crystal & space group & theory & remark & result \\
\hline
MoP4 & C2/c & DFT-PBEsol & - & enthalpy of formation -0.41 eV atom⁻¹ \\
RhCuAl4 & I422 & DFT-PBE & without LO-TO splitting & maximum zone-center phonon frequency (no LO-TO splitting) 339 cm-1 \\